DFT results

Ag$_3$Zn [P6$_3$/mmc] / vdW-DF-C09 (remark: doubtful: the cell and its end members may not have kept one structure) / mixing energy relative to Zn and Ag in the P63/mmc structure -60.66 meV per atom